At the r²SCAN level, LiFePuO6 (P42nm) shows a CBM effective mass of 27.00 m0.
At the r²SCAN level, orthorhombic perovskite barium hafnium sulfide shows a volume of 24.5 A^3/atom.
At the r²SCAN+U+rVV10 level, InCrF4 (C2/m) shows a shortest Cr–F bond length of 1.89 angstrom and a shortest In–F bond length of 2.47 angstrom.
According to r²SCAN, MgMn3Pt12 (P4/mmm) has a Fermi-level density of states of 0.75 per eV per atom.
At the r²SCAN level, Ti6InSn (Amm2) shows a NN Ti–Ti separation of 2.79 angstrom, a shortest Ti–In bond length of 2.89 angstrom and a shortest Ti–Sn bond length of 2.90 angstrom.
According to r²SCAN, V5Ir4Pt (P4/mmm) has a shortest V–Ir bond length of 2.65 angstrom and a NN Pt–Pt separation of 2.73 angstrom.
At the r²SCAN level, Hf2Pd3Cu (P4mm) shows a K_0 of 168 GPa.
According to r²SCAN, niobium germanium carbide MAX phase has an imaginary dielectric function ε_2 (interband only) at 0.5 eV of 37, an imaginary dielectric function ε_2 (interband only) at 0.75 eV of 35, an imaginary dielectric function ε_2 (interband only) at 1 eV of 35, an imaginary dielectric function ε_2 (interband only) at 1.25 eV of 32, an imaginary dielectric function ε_2 (interband only) at 1.5 eV of 31 and an imaginary dielectric function ε_2 (interband only) at 2 eV of 19.
At the r²SCAN+U+rVV10 level, KHgMnBr5 (C2/c) shows a principal EFG component V_zz at the K site of 1.35 ×10²¹ V/m², a quadrupole asymmetry parameter for potassium of 0.53, a magnitude of e²qQ/h at the K site of 1.97 MHz, a highest ν_NQR(K) of 1.03 MHz, a principal EFG component V_zz at the Mn site of -1.13 ×10²¹ V/m² and a quadrupole asymmetry parameter for manganese of 0.97.
At the r²SCAN+rVV10 level, RbBBr3 (Pnnm) shows a volume of 28.3 A^3/atom.
According to r²SCAN+rVV10, the 121Sb Mössbauer spectrum of BaNiSb2 (Cmcm) has an average isomer shift relative to InSb of -0.26 mm/s.
At the r²SCAN+rVV10 level, C8H16CuN8Pt (P-1) shows an energy separation between the spin-up and spin-down valence band maxima of 0.43 eV and a spin splitting between the conduction band edges of 0.75 eV.
At the r²SCAN level, NbBe3 (R-3m) shows an average Bader charge of Nb of 0.46 e and an average Bader charge of Be of -0.15 e.
At the r²SCAN level, Fr2IrF6 (I4/mmm) shows an n-type DOS effective mass of 5.9 m0, an effective density of states for electrons at T = 300 K of 3.6e+20 cm^-3, an energy offset of the next same-spin conduction band of 2.86 eV, an energy of the opposite-spin conduction band minimum above the CBM of 2.64 eV, a hole effective mass m_h* of 46 m0 and a valence-band density-of-states effective mass of 24 m0.
At the HSE level, Rb2MnU2Se6 (C2/m) shows a computed minimum direct energy gap of 1.88 eV.
According to r²SCAN, Y2CoPtSi4 (Amm2) has an average Bader charge of Y of 1.72 e, an average Bader charge of Co of -1.04 e, an average Bader charge of Pt of -2.30 e and an average Bader charge of Si of -0.03 e.